DFT results

| Formula | System | Theory | Remark | Piezoelectric stress constant e31 [C m⁻²] | Piezoelectric stress constant e32 [C m⁻²] | Piezoelectric stress constant e15 [C m⁻²] | Piezoelectric stress constant e24 [C m⁻²] |
|---|---|---|---|---|---|---|---|
| Al,P-codoped polar orthorhombic Hf0.5Zr0.5O2 (Pca2₁) with 6.25% Al and 6.25% P on the cation sites | fully relaxed, one Hf14Zr14Al2P2O64 special quasirandom structure (SQS), single-domain, x_1 along the long axis and x_3 along P, with P referenced to fluorite | PBEsol | not checked against measurements | -1.30 | -1.24 | -0.16 | 0.75 |